First-principles data

* tetragonal Co4HfGe6 (space group No. 121), +0.5% uniaxial strain parallel to [110]: GGA-PBEsol N(E) within ~0.4 eV of EF 0.526 states/eV per atom, strain energy Es 0.082 meV/atom, uniaxial stress (tension positive) 0.469 GPa
* hexagonal VCr2TiC2 (space group No. 194), lattice parameters set to TiCr2AlC2 values: GGA-PBEsol (remark: doubtful) N(E) within ~0.4 eV of EF 0.858 states/eV per atom, highest spin moment of any atom 0.730 Bohr magnetons